{"formula": "gas-phase reaction Pb(OEt)4 → PbH(OEt)3 + MeCHO", "xc": "ωB97M(2)//PBE0-D3(BJ)", "remark": "not checked against measurements", "enthalpy change of the reaction at 298 K [kJ/mol]": 49.8}
{"formula": "the gas-phase reaction SiHCl3 → SiCl2 + HCl", "xc": "PBE0-D3(BJ)", "enthalpy change of the reaction at 298 K [kJ/mol]": 234.3, "reaction entropy ΔS_r (298 K, 1 bar) [J/(mol K)]": 154}
{"formula": "H + SnCl2 → HCl + SnCl (abstraction, gas phase)", "xc": "PBE0-D3(BJ)//ωB97X-D3(BJ)", "ΔH of reaction at 298 K [kJ/mol]": -25.5}
{"formula": "gas-phase reaction RuF3 + H2 → RuHF2 + HF", "xc": "r²SCAN-D4//PBE0-D3(BJ)", "remark": "not checked against measurements", "enthalpy change of the reaction at 298 K [kJ/mol]": -33.2}
{"formula": "gas-phase reaction SbH3 + HF → SbH2F + H2", "xc": "CCSD(T)//PBE0-D3(BJ)", "remark": "not checked against measurements", "enthalpy change of the reaction at 298 K [kJ/mol]": -8.5}
{"formula": "gas-phase reaction TiF4 + H2S → TiF3(SH) + HF", "xc": "PBE0-D3(BJ)", "remark": "not checked against measurements", "enthalpy change of the reaction at 298 K [kJ/mol]": 78.4, "reaction entropy ΔS_r (298 K, 1 bar) [J/(mol K)]": 17}
{"formula": "gas-phase conversion of SiHCl3 to SiHCl2I via protonolysis by HI with release of HCl", "xc": "PW6B95-D3(BJ)//ωB97X-D3(BJ)", "ΔH of reaction at 298 K [kJ/mol]": 17.9}
{"formula": "the gas-phase ligand exchange TaF5 + SiH(CH3)3 → TaHF4 + SiF(CH3)3", "xc": "CCSD(T)//ωB97X-D3(BJ)", "remark": "not checked against measurements", "ΔH of reaction at 298 K [kJ/mol]": 17.4}
{"formula": "the gas-phase reaction Al(CH3CH(CH3)O)(CH3)2 + Si(OCH3)(OSiH3)3 → Al(OSi(OSiH3)3)(CH3)2 + CH3CH(CH3)OCH3", "case": "second reactant: a molecular model of a methoxy group; surface modeled: silica", "xc": "PBE0-D3(BJ)//ωB97X-D3(BJ)", "remark": "not checked against measurements; the new group bends back onto the metal, which a surface may not allow", "ΔH of reaction at 298 K [kJ/mol]": -47.6}
{"formula": "gas-phase conversion of Zn(C2H5)2 to Zn(NH2NH)(C2H5) via protonolysis by N2H4 with release of C2H6", "xc": "PBE0-D3(BJ)//ωB97X-D3(BJ)", "ΔH of reaction at 298 K [kJ/mol]": -42.8}
{"formula": "gas-phase reaction SiCl(CH3)3 → SiCl(CH2)(CH3)2 + H", "xc": "r²SCAN-D4//PBE0-D3(BJ)", "remark": "not checked against measurements", "molar reaction enthalpy at 298 K [kJ/mol]": 407.0}
{"formula": "MoO2F2 + CH3 → MoO2F + CH3F (abstraction, gas phase)", "xc": "ωB97M-V//ωB97X-D3(BJ)", "remark": "this method missed its lab check on transition metals' reaction enthalpies", "ΔH of reaction at 298 K [kJ/mol]": 74.6, "Gibbs free energy change for the reaction at 100 °C and 1 bar [kJ/mol]": 66.7, "Gibbs free energy change for the reaction at 200 °C and 1 bar [kJ/mol]": 65.3, "Gibbs free energy change for the reaction at 300 °C and 1 bar [kJ/mol]": 64.2, "Gibbs free energy change for the reaction at 400 °C and 1 bar [kJ/mol]": 63.4}
{"formula": "vapor-phase conversion of Si(CH3)4 and Zn(C2H5)2 into Si(CH2CH3)(CH3)3 and Zn(C2H5)(CH3) by exchange of ligands", "xc": "CCSD(T)//ωB97X-D3(BJ)", "remark": "not checked against measurements", "ΔH of reaction at 298 K [kJ/mol]": -7.6}
{"formula": "gas-phase reaction Mo(CH2CHCH2)4 → Mo(CH2CHCH2)2(CH2CHCH) + CH3CHCH2", "xc": "ωB97M(2)//PBE0-D3(BJ)", "remark": "not checked against measurements", "molar reaction enthalpy at 298 K [kJ/mol]": 173.0}
{"formula": "vapor-phase conversion of Ir(CH2CHCH2)(CO)3 and AlH3 into IrH(CO)3 and AlH2(CH2CHCH2) by exchange of ligands", "xc": "ωB97M-V//ωB97X-D3(BJ)", "remark": "not checked against measurements", "ΔH of reaction at 298 K [kJ/mol]": -10.4, "Gibbs free energy change for the reaction at 100 °C and 1 bar [kJ/mol]": -27.3, "Gibbs free energy change for the reaction at 200 °C and 1 bar [kJ/mol]": -32.3, "Gibbs free energy change for the reaction at 300 °C and 1 bar [kJ/mol]": -37.4, "Gibbs free energy change for the reaction at 400 °C and 1 bar [kJ/mol]": -42.6}
{"formula": "gas-phase reaction Ru(C2H5)Cp(CO)2 + SiH(NH2)3 → RuHCp(CO)2 + Si(NH2)3(CH2CH3)", "case": "second reactant: a molecular model of a hydride on nitride; surface modeled: silicon nitride", "xc": "r²SCAN-D4//ωB97X-D3(BJ)", "remark": "not checked against measurements", "ΔH of reaction at 298 K [kJ/mol]": -67.1}